Computed values

## Mo₂SSeTe₂, neutral selenium vacancy (V_{Se}) in a sheet, calculated in a cell of 36 atoms
HSE06 results
thickness t measured between outermost atomic centres: 3.881 Å
average outward relaxation of the first-neighbor shell around the defect: -0.042 Å
maximum host-atom displacement Δr_max: 0.116 Å

## MnCu2Al Heusler alloy (space group Fm-3m), (110) surface, 6.2 Å film
r²SCAN results
work function Φ: 4.57 eV

## CoNi3Al4 (space group Pmmm), Cu substituting for Co, 1 in 4
r²SCAN results
density of electronic states g(E) within roughly 0.4 eV on either side of the Fermi level: 0.474 states/eV per atom

## Ag₂Te₂Se (space group C2/m), (010) surface plane, 8.2 Å thick
r²SCAN results
density of electronic states g(E) within roughly 0.2 eV on either side of the Fermi level: 0.369 states/eV per atom

## H₂Cd₂SO₆ (space group C2/c), zinc-for-cadmium substitution (Zn_{Cd}), substituted fraction x = 1/8
r²SCAN results
calculated largest energy gap near the Fermi level: 3.434 eV
calculated gap between the highest occupied and lowest unoccupied levels: 3.434 eV

## MgY₂F₈ (space group C2/m), (001) surface plane, 8.6 Å thick
HSE06 results
calculated E_gap: 8.49 eV

## TaNbMo2S8 (space group Pmm2), Bi substituting for Nb, 1 in 4
HSE06+D3(BJ) results
substitution energy: 4.98 eV

## Ta4Nb5 (space group I4/mmm), (100) surface, 4.9 Å film
GGA-PBEsol results
calculated E_gap: 0.00 eV

## Cs₂TaF₂Br₄ (space group C2/m), neutral tantalum self-interstitial (Taᵢ), 36-atom simulation cell, with respect to the elemental phases
PET-MAD-S 1.6 (machine-learned potential) results
formation energy: 3.31 eV

## YRh₂Zn₄ (space group P4₂/mnm)
PET-MAD-S 1.6 (machine-learned potential) results
mean atomic volume: 16.3 Å³/atom

## Y₃AsS₂ (space group P-3m1), (11-20) surface plane, 3.9 Å thick
HSE06 results
remark: doubtful
density of electronic states g(E) within roughly 0.2 eV on either side of the Fermi level: 0.540 states/eV per atom

## BaMg2S3 (space group Immm), (010) surface, 10.3 Å film
WC results
electron affinity (EA): 2.62 eV

## YRhAl₅ (space group P4/mmm), neutral aluminum vacancy (V_{Al}) (12-fold site), 56-atom simulation cell, with respect to the elemental phases
HSE06 results
remark: doubtful: it includes the strain energy of another functional's geometry
formation energy: 2.28 eV

## Hf₂CuAs₄ (space group P-4m2), neutral antisite arsenic on the copper sublattice (As_{Cu}), 28-atom simulation cell, with respect to the elemental phases
optPBE-vdW results
remark: doubtful: it includes the strain energy of another functional's geometry
formation energy: 2.60 eV

## La₅AlSe₈ (space group I-4), bromine-for-selenium substitution (Br_{Se}) (site 1 of 2), substituted fraction x = 1/16
rev-vdW-DF2 results
calculated largest energy gap near the Fermi level: 0.334 eV
calculated gap between the highest occupied and lowest unoccupied levels: 0.000 eV

## HfCuAl₂ (space group P4/mmm)
GGA-PBEsol results
density of electronic states g(E) within roughly 0.4 eV on either side of the Fermi level: 0.373 states/eV per atom